r²SCAN predicts that Cs2KAl3Bi3H3 (#146) (remark: doubtful) has a hole conductivity effective mass (directional harmonic mean) of 0.137 m0.